wurtzite zinc(II) oxide, copper-lithium pair (Cu_Zn–Li_Zn), charge -1, spin 1/2, about Cs symmetry, nucleus: Zn with 4 O at 1.94 to 1.99 Å, 3.13 Å from the atom with the most spin, mean of 2 alike / DFT-HSE06 (remark: the isotropic part lacks core polarization) / ⁶⁷Zn Fermi contact parameter a: -2.85 MHz / ⁶⁷Zn anisotropic hyperfine constant b (A∥ = a + 2b): -0.32 MHz